Simulation summary

the gas-phase dissociative electron attachment e⁻ + TiEtCl3 → TiCl3⁻ + C2H5 by PBE0-D3(BJ)//ωB97X-D3(BJ) (remark: not checked against measurements) -> 0 K thermochemical threshold energy 0.00 eV